- reaction Al(CH3CH(CH2)CH3)(dmap)* → Al(CH3CH(CH2)CH3)* + dmap* on Al-terminated Ni2Al3(10-11), dmap: 1-dimethylamino-2-propoxide: optB88-vdW//rev-vdW-DF2 (remark: the same calculation in rev-vdW-DF2 missed its lab check; DFT didn't follow the whole path) activation barrier relative to the adsorbed reactant 0.89 eV
- homogeneous gas-phase ligand metathesis WBr5 + SiH3N(CH3)2 → W(N(CH3)2)Br4 + SiH3Br: ωB97X-D3(BJ) (ωB97X-V for some structures) activation entropy at 298 K and 1 bar relative to the separated reactants on the doublet surface -216.5 J/(mol K), zero-point energy correction to the activation enthalpy from separated reactants (doublet pathway) 8.0 kJ mol⁻¹
- selenium-doped InSb (F-43m) with a dopant concentration of 2.3×10²⁰ atoms/cm³ (1.56% of the antimony replaced), ordered neutral dopants, r2SCAN+rVV10 lattice parameters of the pristine host, spin-orbit coupling neglected: r2SCAN (remark: the same calculation in HSE06 missed its lab check; the band is ill-defined at some k-points; the Fermi level is uncertain; the sampled k-points may miss some valleys) Fermi level position above the VBM 0.931 eV, blue shift of the absorption edge 0.872 eV
- baddeleyite (zirconium dioxide), Si replacing Zr complexed with Ta replacing Zr (SiZr–TaZr), q = -1, point group C1: RPBE at r2SCAN's lattice mean separation of the defect's silicon atom from 3 neighbouring oxygen atoms 1.781 Å